Computed values

We ran LDA on r2SCAN+rVV10 geometries on a freestanding (001)-oriented monoclinic HfO2 (P21/c) thin film with a thickness of 6 cation layers (2×1 cell, bare, doped with 1 Ti for Hf per 53 Å² cell, dopants in the outermost cation layer) (remark: not checked against measurements) and found that its solution energy E_sol referenced to rutile-phase TiO2 and monoclinic HfO2 is -0.285 eV per Ti and its change in the vacuum level difference across the slab relative to the undoped slab (surface closer to the dopants minus surface farther away) is 0.03 eV.